At the GGA-PBEsol level, Cd1 Cs1 F2 I1 (Pmmm, orthorhombic) (+1% biaxial (001) strain at constant perpendicular cell length) shows an electron effective mass of 0.35 m_e.
At the SCAN level, Na3GaF6 (Fm-3m) shows an electron effective mass of 0.56 m_e.